Computed values

formula  symmetry  theory  formation energy [eV per atom]
Bi4Se3Te3  R3m, #160  DFT (LDA)  -0.32
ScRhNiSn  F-43m  BEEF-vdW  -0.68
In5NP2As2  R3m, #160  DFT (LDA)  -0.08
LaKF4  P4/mmm, #123  PET-MAD-S 1.6 (machine-learned potential)  -4.04